Calculated properties

SevenNet-0+D3(BJ) (machine-learned potential) predicts that GaInSb2 [P3m1, no. 156] has an E_f of -0.05 eV/atom. vdW-DF predicts that Li4Zn2SiGeO8 [Pm] has an E_f of -2.30 eV/atom.